Calculations on substitutional Cu on the Au site in Au1 La1 Si3 Y1 in Fmmm (1 out of 4) with r2SCAN yield a cell length a of 8.182 Å, a unit cell dimension b of 8.638 Å, a cell length c of 14.21 Å, an average of the 3 shortest interatomic distances from the doping site of 2.288 Å and a ΔV/V (per-atom volumes) of -1.233 %.
With PBEsol, we obtain for FeCo3Pd2 in P-3m1 a cell length a of 2.611 Å, a cell length c of 12.38 Å, a density of 10.12 g/cm³, a mean NN distance of 2.518 Å and a minimum nearest-neighbour distance of 2.431 Å.
With HSE06, we obtain for the (311) surface of fluorite-type PtAl2 in Fm-3m (7.1 Å film) an E_vac − EF of 4.47 eV.
With BEEF-vdW, we obtain for Cu2 Pt3 in P-3m1 (remark: doubtful: it includes the strain energy of another functional's geometry) a formation energy of -0.09 eV per atom.
With HSE03, we obtain for Nb1 Te4 W1 in P-3m1 an electronic density of states near the Fermi level (within about 0.4 eV) of 0.399 states/eV per atom.
With AM05, we obtain for As4 Ga2 Mg1 Sr2 in C2/m an electronic density of states near the Fermi level (within about 0.4 eV) of 0.162 states/eV per atom.
Calculations on the (11-20) surface of Au1 Ni1 Pd2 in R-3m (8.3 Å thick film) with HSE06 (remark: doubtful: the cells may be in different spin or electronic states, so their differences needn't come from the stated change) yield an E_vac − EF of 4.61 eV.
Calculations on a neutral Ni-site vacancy in Au1 In3 Ni2 Y3 in P31m (27-site supercell, all Δμ = 0 relative to the elemental phases) with r2SCAN yield an E_f of 1.12 eV.
Calculations on neutral Ag on the Pt site in Ag1 Pt2 Sc1 in I4/mmm (supercell of 32 atoms) with r2SCAN+rVV10 yield an electronic density of states near the Fermi level (within about 0.4 eV) of 0.322 states/eV per atom.
With HSE06, we obtain for C2 Cr4 Ge1 P1 in P-6m2 an electronic density of states near the Fermi level (within about 0.4 eV) of 0.247 states/eV per atom, a spin polarisation of the electronic states near the Fermi level of -2.29 % and a maximum atom-resolved spin moment of 2.600 Bohr magnetons.
With HSE06+D3, we obtain for Si2SSe3 in Cm a cell length a of 11.87 Å, a unit cell dimension b of 5.769 Å and a cell length c of 5.811 Å.
With r2SCAN, we obtain for Al3 Cu1 Rh4 in Pmmm a cell length a of 2.970 Å, a unit cell dimension b of 4.191 Å and a cell length c of 8.386 Å.
Calculations on B1 Ca1 N1 Pd1 in P4/nmm with HSE06 yield a calculated bandgap energy of 0.00 eV.
With PBEsol, we obtain for substitutional Br on the O site (3-fold site) in monoclinic zinc tungsten oxide (1 out of 16) a net spin magnetic moment per cell of 1 Bohr magnetons and a maximum atom-resolved spin moment of 0.245 Bohr magnetons.
With PBEsol, we obtain for IrRhCo2 in I-4m2 a cell length a of 3.610 Å and a cell length c of 7.383 Å.
Calculations on neutral interstitial C in C1 Nb2 Se2 in P-3m1 (35-site supercell, all Δμ = 0 relative to the elemental phases) with r2SCAN+SOC (remark: doubtful: it includes the strain energy of another functional's geometry) yield an E_f of 3.61 eV.
Calculations on the (001) surface of IrIn2O6 in P42/mnm (4.9 Å film) with HSE06 (remark: doubtful) yield an electron affinity χ of 4.56 eV.
Calculations on Ni1 Pt2 W1 in I4/mmm with LDA yield an electronic density of states near the Fermi level (within about 0.2 eV) of 0.704 states/eV per atom and a Fermi-surface average of vF of 3.421 10⁵ m/s.
With r2SCAN+rVV10, we obtain for substitutional Ni on the Au site (site 3 of 3) in Au4 Ca2 Ga1 Zn3 in C222 (1 out of 12) a substitution energy E_sub of 0.65 eV.
Calculations on Au2 Eu1 Ge2 Sr1 Zn4 in Amm2 with HSE06 yield a V/N of 20.7 Å^3/atom.
Calculations on Al2 C3 Ti4 V1 in R3m with r2SCAN yield a cell length a of 3.031 Å and a cell length c of 47.99 Å.
With HSE06, we obtain for substitutional Au on the Hg site in Ag2 Hg1 S1 Se3 Sn1 in Cm (1 out of 4) (remark: doubtful: it includes the strain energy of another functional's geometry) a substitution energy E_sub of 1.40 eV.
Calculations on the (001) surface of Ag1 La1 Zn2 in Pnma (10.2 Å thick film) with r2SCAN yield an E_vac − EF of 2.69 eV.
Calculations on a neutral Nb-site vacancy (site 1 of 4) in C1 N2 Nb2 Ta1 in P3m1 (48-site supercell, all Δμ = 0 relative to the elemental phases) with PBEsol yield an E_f of 4.07 eV.